Computed values

| formula | symmetry | case | method | remark | isotropic hyperfine coupling constant a_iso for ¹¹⁵In [MHz] | ¹¹⁵In dipolar hyperfine coupling T (A∥ = A_iso + 2T) [MHz] |
|---|---|---|---|---|---|---|
| bixbyite indium oxide | Ia-3 | Sn-Zn pair (Sn(In)–Zn(In)), charge +1, spin 1/2, on the In site with 6 O at a mean 2.19 Å and the In site with 6 O at a mean 2.19 Å, about C1 symmetry, nucleus: In with 6 O at 2.15 to 2.19 Å, 2.17 Å from the atom with the most spin | HSE06 | a lower, rearranged state exists; the isotropic part lacks core polarization | -119 | -3.30 |
| zinc-blende InP | F-43m | In on P's site, charge -1, spin 1/2, about Cs symmetry, nucleus: In with 4 In at 2.63 to 2.79 Å, part of the defect and with the most spin | DD-PBE0 on HSE06 geometries | the isotropic part lacks core polarization | -115 | 133 |